Computed values

When Nb3Sb2Te5 [I-43m] is calculated with HSE, the calculated band gap is 1.25 eV.